Simulation summary

[r2SCAN+rVV10] unsupported (1̄01) nanosheet comprising 8 cationic layers of m-HfO₂ (P21/c), NH₃ adsorbed on both faces, 3 per 35 Å² on each (remark: not checked against measurements; some molecules are loosely bound and turn easily; sensitive to the arrangement of H): cation layer 1–2 spacing (numbering from the higher-E_vac side) = 1.896 Å, cation layer 2–3 spacing (numbering from the higher-E_vac side) = 1.989 Å, cation layer 3–4 spacing (numbering from the higher-E_vac side) = 1.982 Å, cation layer 4–5 spacing (numbering from the higher-E_vac side) = 1.971 Å, cation layer 5–6 spacing (numbering from the higher-E_vac side) = 1.977 Å, cation layer 6–7 spacing (numbering from the higher-E_vac side) = 1.994 Å